Calculated properties

At the r2SCAN level, an O atom (bonded to 4 Zn; 2.74 Å from the defect) at an O vacancy holding two H (charge +2; as one H on metal and a hydroxyl; the missing O was bonded to 2 In and 1 Ga; nearest metals Ga at 1.8 Å, In at 2.4 Å, Zn at 2.9 Å, In at 3.0 Å and In at 3.7 Å) in amorphous InGaZnO4 (cooled at 270 K/ps) (remark: not checked against measurements; a learned potential made the glass; without the cell's charged background, about 0.2 eV higher per unit of positive charge; with the core hole its sign may differ) shows an O 1s XPS binding energy shift (initial-state approximation) referenced to the mean of all O sites in the defect-free film of -0.06 eV and an O 1s BE shift (initial state only, same atom, defective minus pristine) of 0.09 eV.